| Compound | Symmetry | Theory | Result |
|---|---|---|---|
| Al2MoF9 | P-3m1 | r²SCAN+U | theoretical density 3.32 g cm⁻³; energy relative to competing phases 32 meV/atom |
| Cu2ZnSiSe3S | Cm | r2SCAN | theoretical density 5.02 g cm⁻³; energy relative to competing phases 10 meV/atom; energy of cohesion 3.59 eV per atom |
| Ba$_2$Sc$_2$O$_5$ | Ima2 | r²SCAN+rVV10 | theoretical density 5.08 g cm⁻³; energy relative to competing phases 41 meV/atom; energy of cohesion 6.48 eV per atom |
| Ba$_2$NpMoO$_6$ | I4/m | r²SCAN+U | theoretical density 7.67 g cm⁻³; energy relative to competing phases -4 meV/atom |